First-principles data

Task: estimate the rev-vdW-DF2 result for SiH3CH3 adsorbed on Ni/Si-terminated NiSi(010) (axes b < a < c) (remark: this method missed its lab check).
Answer: adsorption energy E_ads (negative = bound) -0.89 eV and E_form (ref. CH4(g), SiH4(g), H2(g)) -0.64 eV

Q: What does ωB97M(2)//PBE0-D3(BJ) give for the gas-phase reaction Sb(OEt)3 + H2O → Sb(OH)(OEt)2 + EtOH (remark: not checked against measurements; the barrier from the reactants' complex may be much higher)?
A: The apparent enthalpy barrier of the single step at 298 K, relative to infinitely separated reactants is 42.1 kJ mol⁻¹.

Task: estimate the rev-vdW-DF2//r²SCAN+rVV10 result for the reaction [C4H7O]* + Ru(dmbd)(CO)3 → [C4H7O]Ru(dmbd)(CO)2* + CO (Ru(dmbd)(CO)3 = tricarbonyl(2,3-dimethylbutadiene)ruthenium) at a full inhibitor layer of butanal (bound by butanal → C4H7O* + ½ H2; 3.8 per nm²) on bare (0001) face of ruthenium (1.57 nm² periodic slab model) (remark: not checked against measurements; from a constrained structure, not a true saddle; the constraint may raise the top; the products lie above the transition state).
Answer: E_TS − E(separated reactants) 1.93 eV

Task: estimate the LAK on r²SCAN geometries result for an O atom (bonded to 2 In, 1 Ga and 1 Zn at 1.88 to 2.39 Å) in amorphous In-Ga-Zn oxide (In:Ga:Zn = 3:1:2) (defect-free, quenched sample 5) (remark: such values missed their lab check; a learned potential made the glass).
Answer: ¹⁷O C_Q 3.53 MHz

Task: estimate the RPBE on rescaled r²SCAN geometries result for (111) cleavage through a layer of substitutional Sc on Al sites in cubic Al (aluminum) (Fm-3m) (1 Sc per 4 primitive in-plane unit cells (planar density 3.63 × 10¹⁴ cm⁻²), electrically neutral cell, fracture plane between layers initially 2.30 Å apart) (remark: the same calculation in r2SCAN missed its lab check).
Answer: change in relaxed cleavage energy per scandium atom (energy of segregation from the crystal to the cleaved surface, negative means embrittlement) 0.11 eV and relative shift of the relaxed separation work from the pure-crystal value 3.9 %

Task: estimate the harmonic transition-state theory on r²SCAN+rVV10//rev-vdW-DF2 result for the reaction Si2H6* + Cl* → SiH3SiH2* + HCl* on Si-terminated tetragonal WSi2(112) (remark: the same calculation in rev-vdW-DF2 missed its lab check on barriers; a lower path, on which other bonds change too, may exist).
Answer: log10 of the site-normalized forward rate constant in s⁻¹ at unit coverages, 200 °C -2.8, log10 of the site-normalized forward rate constant in s⁻¹ at unit coverages, 300 °C -0.2, log10 of the site-normalized forward rate constant in s⁻¹ at unit coverages, 400 °C 1.6 and common logarithm of the rate constant of the back reaction in s⁻¹ per site, at 300 °C and unit coverages 4.7

Task: estimate the r²SCAN result for an O atom (bonded to 3 In and 1 Ga; 2.72 Å from the defect) at interstitial H (charge -1; as H on metal; nearest metals In at 1.7 Å, Ga at 2.3 Å, In at 3.0 Å, Ga at 3.2 Å and Ga at 3.2 Å) in amorphous In-Ga oxide (In:Ga = 3:1) (remark: not checked against measurements; a learned potential made the glass; the structure isn't a minimum in HSE06; usually not the lowest form at this charge; includes a lasting rearrangement of the glass; without the cell's charged background, about 0.2 eV higher per unit of positive charge; with the core hole its sign may differ).
Answer: O 1s BE shift (initial state only) vs. mean O BE of the defect-free film 0.41 eV and O 1s binding energy shift without final-state effects, relative to the same atom in the absence of the defect 0.05 eV

Q: What does a collision-limit estimate on ωB97M-V//PBE0-D3(BJ) give for the gas-phase reaction Ir(tfac)3 → Ir(tfac)2 + tfac (tfac: trifluoroacetylacetonato) (remark: not checked against measurements)?
A: The log10 of an upper bound on the high-pressure rate constant in s⁻¹ at 200 °C is -14.1, the log10 of an upper bound on the high-pressure rate constant in s⁻¹ at 300 °C is -7.8 and the log10 of an upper bound on the high-pressure rate constant in s⁻¹ at 400 °C is -3.4.

Task: estimate the CCSD(T)//ωB97X-D3(BJ) result for dissociative ionization of gaseous TiCl(OH)2 to TiCl(OH)⁺ + OH + 2e⁻ by electron impact (remark: not checked against measurements).
Answer: minimum energy thermochemically required for the reaction at 0 K 12.66 eV

Task: estimate the r²SCAN+rVV10 result for a surface In atom (bonded to 4 O, and to O of the adsorbate; 1.2 Å below the adsorbate-free surface's top heavy atom) beside reacted hexafluoroacetylacetone (enol) (split into C5HF6O2 (on In and Zn) and H (on O)) on bare a-InGaZnO4 (areal coverage of 0.86 per square nanometer) (remark: one small patch, and a learned potential made the glass; other products may be lower).
Answer: minimum bond distance r_min(In–O) 1.98 Å, longest In–O bond 2.41 Å and indium–oxygen bond distance to the adsorbate 2.30 Å

Q: What does r²SCAN+rVV10 give for Hf(NMe2)4 adsorbed on a free monolayer of MoS2, with one top S in 16 missing (non-dissociative adsorption, θ = 0.72 nm⁻²) (remark: not checked against measurements; the gap nearly closes, so it's sensitive to the cell and method)?
A: The adsorption energy (negative if bound) is -0.84 eV.

Task: estimate the ωB97M-V//r²SCAN+rVV10 result for the reaction Hf* + 4 Cl* + 3 HNMe2(g) → Hf vacancy + HfCl(NMe2)3(g) + 3 HCl(g) at a top Hf atom (originally bonded to 4 O and 3 Cl) on surface-chlorinated monoclinic HfO2(-111) (Cl coverage: 9.2 atoms/nm²) (in-plane supercell area: 1.31 nm2) (remark: r2SCAN+rVV10 missed its lab check on which materials etch; includes the strain of a crowded layer; may include a rearrangement of the surface).
Answer: ΔE_rxn per atom removed (overall reaction) 4.41 eV

Task: estimate the r²SCAN-D4//ωB97X-D3(BJ) result for the gas-phase reaction Hf(N(CH3)2)3Cp + Si(NH2)4 → Hf(NHSi(NH2)3)(N(CH3)2)3 + CpH (second reactant: a molecular model of an amino group; surface modeled: silicon nitride) (remark: not checked against measurements; the new group bends back onto the metal, which a surface may not allow).
Answer: H(products) − H(reactants) at 298 K 37.6 kJ mol⁻¹

Q: What does rev-vdW-DF2//r²SCAN+rVV10 give for MoF6/α-Al2O3(0001) (clean surface) (non-dissociative adsorption, θ = 0.73 nm⁻²) (remark: not checked against measurements; partly dissociated, with a bond stretched by over 18%; at best metastable, as a reacted form is lower in r2SCAN+rVV10; a bond of the surface opens)?
A: The adsorption energy (negative if bound) is -2.02 eV.

Task: estimate the r²SCAN + transition-state theory with r²SCAN vibrations result for orthorhombic TiSi (titanium monosilicide) (Pnma) (stoichiometric compound) (remark: this method missed its lab check on diffusion in compounds; leaves out a mechanism that could be faster; a lower path may exist).
Answer: local Arrhenius slope at 300 °C, as an activation energy, of the net-transport (not tracer) diffusivity of Ti in the a direction 5.81 eV, log10 of the mass-transport (non-tracer) diffusion coefficient of Ti along the a axis in cm²/s at 100 °C -76.9, log10 of the mass-transport (non-tracer) diffusion coefficient of Ti along the a axis in cm²/s at 300 °C -49.5, log10 of the mass-transport (non-tracer) diffusion coefficient of Ti along the a axis in cm²/s at 400 °C -41.9, Arrhenius prefactor of the a-axis net-transport (non-tracer) diffusivity of Ti 40 cm²/s and a-axis diffusion activation volume of Ti for net transport, not tracer diffusion 1.50 atomic volumes

Q: What does r²SCAN ΔSCF give for a nitrogen–nitrogen defect pair (N_C–N_C) in cubic diamond (carbon) (charge 0, atom: N with 3 C at 1.44 to 1.45 Å, part of the defect) (remark: such values missed their lab check)?
A: The N 1s BE shift referenced to the nitrogen-on-carbon defect with charge +1 is -4.21 eV, the initial-state contribution to the N 1s core-level shift relative to substitutional N on the C site in charge state +1 is -4.92 eV and the final-state contribution to the N 1s core-level shift relative to N on the C site in charge state +1 is 0.71 eV.

Q: What does GGA-PBEsol give for aluminum-doped ZrO2 in the polar Pca2_1 phase, Al on 6.25% of cation sites with compensating V_O on 1.56% of O sites (ε = +1% (biaxial), (111) film, Zr30Al2O63 SQS supercell, uniform P reversal, spacer and polar layers trading places) (remark: not checked against measurements)?
A: The ferroelectric switching energy barrier is 29.1 meV per formula unit, the energy difference between the reversed and initial states at fixed dopant positions is 25.6 meV per formula unit and the switched charge density along c divided by two (P_s) is 39.0 μC cm⁻².

Task: estimate the ωB97M-V//ωB97X-D3(BJ) result for vapor-phase SiF2 insertion into a bond of SnCl4 producing Sn(SiClF2)Cl3 (remark: this method missed its lab check on activation energies).
Answer: H(TS) − H(separated reactants) at 298 K on the singlet (S = 0) surface 15.5 kJ mol⁻¹

Task: estimate the transition-state theory on HSE06-D3(BJ)//r²SCAN+rVV10 result for the reaction O-H* + MoCl5 → O-MoCl4* + HCl at a full inhibitor layer of butyltrihydroxysilane (bound by Si(nBu)(OH)3 + H* → SiC4H11O2* + H2O; 2.8 per nm²) on amorphous SiO2 with 4.1 OH per nm² (1.45 nm² cell, gas at 10 Pa) (remark: not checked against measurements; one patch of a glass that a learned potential made; the slab has a lower form; with estimated vibrations).
Answer: log10 of the rate constant from the adsorbed state in s⁻¹ at 400 °C -0.2

Q: What does PBEsol on HSE06 geometries give for a platinum–oxygen defect pair (Pt_Si–O_i) in silicon-I (charge -1, spin 1/2, about Cs symmetry, nucleus: Si with 1 Pt at 2.29 Å and 3 Si at 2.32 to 2.40 Å, 2.29 Å from the atom with the most spin) (remark: not a gapped ground state in this method; sensitive to the k-mesh; rough, as it's sensitive to the k-mesh; the isotropic part lacks core polarization)?
A: The isotropic hyperfine interaction with the ²⁹Si nucleus is 6.15 MHz and the b(²⁹Si) (A∥ = a + 2b) is -0.19 MHz.

Q: What does r²SCAN give for an oxygen–silicon defect pair (O_As–Si_Al) in zinc blende aluminum arsenide (charge +1, C3v symmetry, local vibrational mode: the 4th highest of 5, in a phonon gap) (remark: its lab check passed, but had no case like this)?
A: The Δω_harm (²⁸Si→³⁰Si at defect Si) is -4.9 1/cm.

Q: What does RPBE//rev-vdW-DF2 give for monoclinic MoF5 (molybdenum pentafluoride) (C2/m) (remark: not checked against measurements; has imaginary modes; open d shells are described poorly without a U)?
A: The enthalpy of formation at 298 K from solid Mo and F2 gas at 1 bar (harmonic approximation) is -2.378 eV per atom.

Task: estimate the HISS result for a carbon–hydrogen defect pair (C_Ge–H_i) in α-germanium (total magnetic moment 1 μB for q = 0 and 0 μB for q = -1, metastable configuration at q = -1) (remark: such values missed their lab check).
Answer: emission FWHM at 0 K for hole capture in charge state -1 0.16 eV

Q: What does B2GP-PLYP-D3(BJ)//ωB97X-D3(BJ) give for gaseous NbO (name: niobium monoxide) (remark: the doublet is spin-contaminated, so the true gap may differ much)?
A: The E_elec(S = 1/2) − E_elec(S = 3/2) is 0.56 eV.

Q: What does B2GP-PLYP-D3(BJ)//ωB97X-D3(BJ) give for the gas-phase dissociative electron attachment e⁻ + Mo(O)Me → MoMe + O⁻ (remark: not checked against measurements)?
A: The minimum energy thermochemically required for the reaction at 0 K is 4.86 eV.

Task: estimate the HSE result for Hf0.5Zr0.5O2 (polar orthorhombic, Pca2_1) co-doped with Y on 3.12% and Gd on 3.12% of cation sites, with charge-compensating vacancies on 1.56% of the O sublattice (zero stress, one Hf15Zr15YGdO63 special quasirandom structure (SQS)) (remark: not checked against measurements).
Answer: cell parameter a 5.271 Å, b lattice parameter 5.063 Å and c-axis length 5.101 Å

Q: What does r²SCAN give for an interstitial Y atom in amorphous hydrogenated silicon carbonitride, a-SiCN:H, containing 39 at.% H (charge state +1, averaged over the lowest-energy site in each cell) (remark: the glass is a bond-switching model)?
A: The QTAIM charge of Y is 2.07 e and the net magnetic moment (spin) is 0 μ_B.

Task: estimate the r²SCAN result for an O atom (bonded to 2 Ga and 1 Zn at 1.83 to 2.03 Å) (the lower in coupling of 2 such) in non-crystalline In–Ga–Zn oxide with [In]:[Ga]:[Zn] = 1:3:2 (undefected host, quenched structure no. 1) (remark: such values missed their lab check; a learned potential made the glass).
Answer: ¹⁷O C_Q 5.09 MHz and asymmetry η_Q of the quadrupole coupling tensor 0.34

Q: What does r²SCAN + Boltzmann transport with a constant mean free path give for hexagonal Rh6Sn4B (P6_3/mmc) (r2SCAN lattice parameters and atomic positions) (remark: this method missed its lab check; so anisotropic that a polycrystal's value can lie far from the mean)?
A: The apparent carrier concentration from the magnitude of the mean Hall coefficient at 295 K is 0.996 ×10²² cm⁻³ and the Hall mobility at 295 K normalized to a 1 nm mean free path is 1.79 cm2/V·s.

Task: estimate the transition-state theory on r²SCAN+rVV10 result for the reaction N-H* + Ru(EtCp)2 → N-Ru(EtCp)* + EtCpH (Ru(EtCp)2 = bis(ethylcyclopentadienyl)ruthenium) on TiN(111), with a full layer of NH in the places of the next N (0.93 nm² cell, gas at 10 Pa) (remark: this method missed its lab check on sticking probabilities; a structure isn't fully relaxed; crowded by its periodic images; the path was followed in a higher electronic state).
Answer: log10 of the net rate per site in s⁻¹ at 150 °C, for this reaction in the absence of competing ones -25.4, log10 of the net rate per site in s⁻¹ at 250 °C, for this reaction in the absence of competing ones -20.5, log10 of the net rate per site in s⁻¹ at 350 °C, for this reaction in the absence of competing ones -17.2 and log10 of the net rate per site in s⁻¹ at 450 °C, for this reaction in the absence of competing ones -14.7

Q: What does rev-vdW-DF2 give for Si3H8 on the CH2CHCH2-modified CoSi2(111) slab (silicon termination, initial CH2CHCH2 surface density 6.3 per nm²) (periodic surface cell of 1.12 square nanometres) (remark: this method missed its lab check on clean surfaces; the surface itself rearranges; the search may have missed a lower arrangement of the layer)?
A: The adsorption energy E_ads (negative = bound) is -0.46 eV and the ΔE_ads relative to the clean surface (positive = weaker adsorption) is 0.06 eV.

Task: estimate the scalar-relativistic r²SCAN result for an isolated system of one neutral selenium atom and one neutral molybdenum atom (lowest-energy electronic state found).
Answer: energy gap between the two lowest electronic configurations found at 1.5 Å 0.32 eV, energy gap between the two lowest electronic configurations found at 1.6 Å 0.17 eV, energy gap between the two lowest electronic configurations found at 1.8 Å 0.32 eV and energy gap between the two lowest electronic configurations found at 2 Å 0.75 eV